Calculated properties

* bare hexagonal La2O3(0001), ordered monolayer of C6H6O (R-OH → RO* + H*, R = phenyl, H* on a surface anion), 2.99 molecules per nm², 2 per cell: optB88-vdW on rev-vdW-DF2 geometries (remark: this kind of calculation missed its lab check; such changes were mostly too negative; includes a rearrangement of the surface) Φ_coated − Φ_uncoated (step in E_vac at zero band bending) -0.53 eV
* CoCp(CO)2 adsorbed on a free monolayer of WSe2, intact molecule, surface coverage 0.66 nm^-2: r2SCAN+rVV10 (remark: not checked against measurements) electronic adsorption energy ΔE_ads, exothermic negative -0.52 eV
* H-modified W(110) (1.2 H nm⁻² added to the bare surface), recoil ejection of H from the surface, outermost surface H, 3-fold coordinated to W, one run after a 3.276 eV kick straight out along the normal, lateral cell area 0.85 nm², 0 K: r2SCAN molecular dynamics local magnetic moment in the atomic spheres of the H at 2.21 fs 0.00 μ_B, local magnetic moment in the atomic spheres of the H at 4.79 fs 0.00 μ_B, local magnetic moment in the atomic spheres of the H at 8.27 fs 0.00 μ_B, local magnetic moment in the atomic spheres of the H at 12.52 fs 0.32 μ_B, local magnetic moment in the atomic spheres of the H at 19.65 fs 0.36 μ_B
* beta-Si3N4 [P63/m], vacancy of N next to interstitial H, on the N site with 3 Si neighbours at a mean 1.74 Å, net spin 0 μB at charge -2 and 1 μB at charge -3: HSE06 + one-dimensional multiphonon theory (remark: the repulsion is overstated; such values missed their lab check badly, and real capture can be far faster) σ_n (direct multiphonon, 300 K, q = -2) 9.4e-24 cm², σ_n (direct multiphonon, 450 K, q = -2) 2.6e-22 cm², nonradiative electron capture coefficient at 300 K, direct multiphonon emission, for a center initially in charge state -2 1.3e-16 cm³/s, activation energy of the electron capture cross-section near 300 K, charge state -2 0.23 eV
* cubic ordered AlSb0.125As0.875 [F-43m], Pb on the Al site, ordered alloy, 16e, As×4 at 2.48 Å on average: DD-RSH-CAM (remark: this method missed its lab check on levels) zero-phonon line for hole capture in charge state 0 1.31 eV, lattice reorganization energy λ (h⁺ capture, initial q = 0) 0.20 eV, average phonon energy for hole capture in charge state 0 33 meV, lower bound to the Huang-Rhys S factor for hole capture at a centre in charge state 0 6.0, classical NMP hole-capture barrier (initial charge state 0) 1.57 eV, luminescence peak if a centre of charge 0 captures a hole radiatively 1.11 eV
* gallium nitride, As–As defect pair (As_{N}–As_{N}), N↑ − N↓ equivalent to 0 μB at q = +2 and 1 μB at q = +1: HISS (remark: this method missed its lab check) E(2+/+) - E_VBM 1.41 eV, E_CBM - E(2+/+) 2.65 eV
* C on O's site with added H near the interface of amorphous Al2O3 on β-Ga2O3(-201), distance into β-Ga2O3 from interface 1: 0.8 Å: TASK (remark: one site in one model; a metastable level in HSE06; the passivant doesn't stay bonded at the defect; includes a wider rearrangement of the stack; the same calculation in HSE06 missed its lab check) Fermi-level position of the +4/+3 charge-state crossover above the β-Ga2O3 VBM 1.40 eV, Fermi-level position of the +3/+2 charge-state crossover above the β-Ga2O3 VBM 2.96 eV
* amorphous ternary oxide containing indium and zinc in a mole ratio of 5 to 1, O atom (bonded to 4 In; 2.50 Å from the defect) at an O vacancy with one H 2.8 Å away (charge -1; as H on metal; the missing O was bonded to 3 In; the metals nearest to the vacant site are In at 1.5 Å, In at 1.9 Å, In at 2.3 Å, In at 2.8 Å and In at 3.4 Å): r2SCAN meta-GGA (remark: such values missed their lab check; a learned potential made the glass; metals trap two of the electrons, and in HSE06 such forms are almost never as stable as charge +1) ¹⁷O QCC (C_Q) -1.87 MHz, electric field gradient asymmetry parameter 0.59